DFT results

Within transition-state theory with Eckart tunneling on ωB97M-V//ωB97X-D3(BJ), the gas-phase ligand exchange MoF6 + GeH4 → MoHF5 + GeH3F (remark: not checked against measurements) is found to have a log10 of the reaction probability per collision (100 °C, high-pressure limit) of -19.5, a log10 of the reaction probability per collision (200 °C, high-pressure limit) of -16.1, a log10 of the reaction probability per collision (300 °C, high-pressure limit) of -13.9 and a log10 of the reaction probability per collision (400 °C, high-pressure limit) of -12.3.

the gas-phase protolysis Si(OCH3)4 + HBr → SiBr(OCH3)3 + CH3OH was studied in transition-state theory with Eckart tunneling on ωB97M-V//ωB97X-D3(BJ) (remark: this method missed its lab check on rates), where its log10 of the reaction probability per collision (100 °C, high-pressure limit) equals -14.7, its log10 of the reaction probability per collision (200 °C, high-pressure limit) equals -12.5, its log10 of the reaction probability per collision (300 °C, high-pressure limit) equals -11.0 and its log10 of the reaction probability per collision (400 °C, high-pressure limit) equals -10.0.

BF2CH3 + HF → BF3 + CH4 (gas-phase protonolysis) was studied in transition-state theory with Eckart tunneling on ωB97M-V//ωB97X-D3(BJ) (remark: this method missed its lab check on rates), where its log10 of the reaction probability per collision (100 °C, high-pressure limit) equals -19.0, its log10 of the reaction probability per collision (200 °C, high-pressure limit) equals -16.1, its log10 of the reaction probability per collision (300 °C, high-pressure limit) equals -14.2 and its log10 of the reaction probability per collision (400 °C, high-pressure limit) equals -12.8.

Within transition-state theory with Eckart tunneling on ωB97M-V//ωB97X-D3(BJ), the gas-phase abstraction Rh(C2H4)2(acac) + O → Rh(CH3C(O)CHC(CH2)O)(C2H4)2 + OH (acac: acetylacetonate) (remark: not checked against measurements) is found to have a log10 of the reaction probability per collision (100 °C, high-pressure limit) of -4.8, a log10 of the reaction probability per collision (200 °C, high-pressure limit) of -4.5, a log10 of the reaction probability per collision (300 °C, high-pressure limit) of -4.2 and a log10 of the reaction probability per collision (400 °C, high-pressure limit) of -3.9.

Within transition-state theory with Eckart tunneling on ωB97M-V//ωB97X-D3(BJ), the gas-phase protolysis SiBr(NH2)3 + NH3 → Si(NH2)4 + HBr (remark: this method missed its lab check on rates) is found to have a log10 of the reaction probability per collision (100 °C, high-pressure limit) of -12.3, a log10 of the reaction probability per collision (200 °C, high-pressure limit) of -10.7, a log10 of the reaction probability per collision (300 °C, high-pressure limit) of -9.7 and a log10 of the reaction probability per collision (400 °C, high-pressure limit) of -8.9.

Within transition-state theory with Eckart tunneling on ωB97M-V//ωB97X-D3(BJ), AlH(CH3)(NH2) + NH3 → AlH(NH2)2 + CH4 (gas-phase protonolysis) (remark: this method missed its lab check on rates) is found to have a log10 of the reaction probability per collision (100 °C, high-pressure limit) of -9.3, a log10 of the reaction probability per collision (200 °C, high-pressure limit) of -8.3, a log10 of the reaction probability per collision (300 °C, high-pressure limit) of -7.6 and a log10 of the reaction probability per collision (400 °C, high-pressure limit) of -7.0.

the homogeneous gas reaction in which NbBr5 and SiCl4 swap ligands to yield NbBr4Cl and SiBrCl3 was studied in transition-state theory with Eckart tunneling on ωB97M-V//ωB97X-D3(BJ) (remark: not checked against measurements), where its log10 of the reaction probability per collision (100 °C, high-pressure limit) equals -19.2, its log10 of the reaction probability per collision (200 °C, high-pressure limit) equals -16.4, its log10 of the reaction probability per collision (300 °C, high-pressure limit) equals -14.5 and its log10 of the reaction probability per collision (400 °C, high-pressure limit) equals -13.2.

the gas-phase abstraction Ru(MeCp)2 + NH2 → Ru(cyclo[C(CH2)CHCHCHCH])(MeCp) + NH3 was studied in transition-state theory with Eckart tunneling on ωB97M-V//ωB97X-D3(BJ) (remark: not checked against measurements), where its log10 of the reaction probability per collision (100 °C, high-pressure limit) equals -7.3, its log10 of the reaction probability per collision (200 °C, high-pressure limit) equals -6.8, its log10 of the reaction probability per collision (300 °C, high-pressure limit) equals -6.4 and its log10 of the reaction probability per collision (400 °C, high-pressure limit) equals -6.0.

Within transition-state theory with Eckart tunneling on ωB97M-V//ωB97X-D3(BJ) (ωB97X-V for some structures), the homogeneous gas reaction in which ReCl5 and Zn(C2H5)2 swap ligands to yield Re(C2H5)Cl4 and Zn(C2H5)Cl (remark: not checked against measurements; overstated, as the saddle lies below the reactants; strong spin-orbit coupling is left out) is found to have a log10 of the reaction probability per collision (100 °C, high-pressure limit) of -3.6, a log10 of the reaction probability per collision (200 °C, high-pressure limit) of -4.2, a log10 of the reaction probability per collision (300 °C, high-pressure limit) of -4.5 and a log10 of the reaction probability per collision (400 °C, high-pressure limit) of -4.7.

the gas-phase reaction Mo(N(CH3)2)4 + CH3 → Mo(CH3NCH2)(N(CH3)2)3 + CH4 was studied in transition-state theory with Eckart tunneling on ωB97M-V//ωB97X-D3(BJ) (remark: not checked against measurements; overstated, as the saddle lies below the reactants), where its log10 of the reaction probability per collision (100 °C, high-pressure limit) equals -6.4, its log10 of the reaction probability per collision (200 °C, high-pressure limit) equals -6.2, its log10 of the reaction probability per collision (300 °C, high-pressure limit) equals -6.0 and its log10 of the reaction probability per collision (400 °C, high-pressure limit) equals -5.9.